{"compound": "Rb2NaAl6F21", "space_group": "C2", "method": "r2SCAN with HSE06 band edges", "remark": "only lower bounds; By its imaginary polar vibration the perfect crystal would distort at 0 K, and these numbers are for the undistorted form", "p type limit above valence band [eV]": 1.57}
{"compound": "Mg2Cd2Te3Se", "space_group": "C2", "method": "r2SCAN+rVV10 with HSE06 band edges", "p type limit above valence band [eV]": 0.17, "n type limit below conduction band [eV]": -0.14}
{"compound": "titanium rhodium iridium arsenide (Ti2RhIrAs2)", "space_group": "Pm", "method": "r2SCAN with HSE06 band edges", "p type limit above valence band [eV]": -0.19, "n type limit below conduction band [eV]": 0.27}
{"compound": "Sr7GeN6", "space_group": "Pbcn", "method": "r2SCAN with HSE06 band edges", "p type limit above valence band [eV]": 0.82, "n type limit below conduction band [eV]": -0.43}